{"formula": "ZnInGaO4", "sg": "No. 160", "case": "Y_Ga, ordered structure, neutral defect, directionally averaged", "xc": "PBEsol (partly with r2SCAN force constants) + T-matrix and Boltzmann transport", "remark": "the same calculation in r2SCAN missed its lab check; the real, disordered material conducts heat much less well", "n_defect for a 10% reduction in κ_L at room temperature [cm^-3]": 1.1e+20}